First-principles data

Task: estimate the PET-OMat-S (machine-learned potential) result for IrPdSi2 (Pmm2) (remark: doubtful: it relaxed to a cell whose proportions differ from the given one's by over 8%).
Answer: E_f -0.51 eV/atom

Q: What does rVV10 give for PtSiCSn (P3m1)?
A: The E_f is 0.17 eV/atom.

Task: estimate the LDA result for InFeNAs (P3m1).
Answer: E_f -0.07 eV/atom

Q: What does PBEsol give for Cd2AsCl (P3m1)?
A: The E_f is -0.33 eV/atom.

Task: estimate the PBEsol result for scandium yttrium aluminum nitride (Sc4YAlN6) (C2) (remark: doubtful: it includes the strain energy of another functional's geometry).
Answer: E_f -1.82 eV/atom

Task: estimate the SCAN result for Al3PAsSb (P3m1) (remark: doubtful: it includes the strain energy of another functional's geometry).
Answer: E_f -0.46 eV/atom

Q: What does rVV10 give for wurtzite CdSe (P63mc)?
A: The E_f is -0.56 eV/atom.
Experimentally, CdSe (P63mc) has a formation enthalpy of -136 kJ/mol (α (hexagonal), 298 K).

Q: What does SevenNet-0 (machine-learned potential) give for calcium tin oxide (Ca6SnO8) (Fm-3m)?
A: The E_f is -2.76 eV/atom.

Q: What does LDA give for Ta2Ti2CN3 (Pmm2) (remark: doubtful: it includes the strain energy of another functional's geometry)?
A: The E_f is -1.60 eV/atom.

Q: What does PBE+U give for manganese iron titanium oxide (Mn3Fe2TiO8) (C2/m)?
A: The E_f is -2.18 eV/atom.

Q: What does PBE give for V5Ga2Sn (Fmmm)?
A: The E_f is -0.12 eV/atom.

Task: estimate the PBEsol result for calcium zirconium titanium oxide (Ca2ZrTiO6) (P4/mmm).
Answer: E_f -3.19 eV/atom

Task: estimate the PBE result for eta-Mo3Ni3C.
Answer: E_f -0.07 eV/atom

Task: estimate the SevenNet-l3i5 (machine-learned potential) result for gallium lead bismuth oxide (GaPb2BiO6) (Fm-3m).
Answer: E_f -1.09 eV/atom

Task: estimate the WC result for strontium tin titanium oxide (Sr2SnTiO6) (P4/mmm) (remark: doubtful: it includes the strain energy of another functional's geometry).
Answer: E_f -2.84 eV/atom

Q: What does PET-OMat-S (machine-learned potential) give for InAlAsSb (Pmm2)?
A: The E_f is 0.09 eV/atom.

Q: What does AM05 give for Na6CSe (R-3m)?
A: The E_f is 0.19 eV/atom.

Task: estimate the MACE-MPA-0 (machine-learned potential) result for CSi2O6 (C2).
Answer: E_f -2.27 eV/atom

Q: What does PBEsol give for copper antimonide (Cu3Sb2) (Pn-3m)?
A: The E_f is 0.29 eV/atom.

Task: estimate the PBE+U result for europium copper phosphide (EuCuP2) (Pnma).
Answer: E_f -0.63 eV/atom

Task: estimate the PBE result for Ge4WSnO8 (P2/m) (remark: doubtful: it includes the strain energy of another functional's geometry).
Answer: E_f -1.27 eV/atom

Q: What does LDA give for MnFe2CoNi8 intermetallic (Pmmm)?
A: The E_f is -0.04 eV/atom.

Q: What does PBEsol give for LiIn (R-3m)?
A: The E_f is -0.20 eV/atom.

Q: What does PBE give for scandium ruthenium iron oxide (ScRuFe2O6) (R3)?
A: The E_f is -1.68 eV/atom.

Task: estimate the PBEsol result for platinum germanide (Pt2Ge) (P63/mmc) (remark: doubtful: it relaxed to a cell whose proportions differ from the given one's by over 8%).
Answer: E_f -0.24 eV/atom

Task: estimate the PBEsol result for MgY4P4O (P-43m).
Answer: E_f -1.47 eV/atom

Q: What does SevenNet-0 (machine-learned potential) give for TaWCN (R3m)?
A: The E_f is -0.36 eV/atom.

Q: What does revTPSS give for Hf4CN2 (Cmme) (remark: doubtful: it includes the strain energy of another functional's geometry)?
A: The E_f is -1.39 eV/atom.

Q: What does PBEsol give for scandium indium aluminum nitride (ScInAl2N4) (Imma) (Imma atomic arrangement with 62% mixed pairs)?
A: The E_f is -1.01 eV/atom.

Task: estimate the PET-OMat-S (machine-learned potential) result for RuCuAl2 intermetallic (P4/mmm).
Answer: E_f -0.52 eV/atom

Q: What does SevenNet-0 (machine-learned potential) give for Ta3W4Ag intermetallic (Pm)?
A: The E_f is -0.01 eV/atom.

Task: estimate the WC result for zinc-blende GaP (F-43m) (remark: doubtful: it includes the strain energy of another functional's geometry).
Answer: E_f -0.41 eV/atom
Experiment gives it a formation enthalpy of -101 kJ/mol.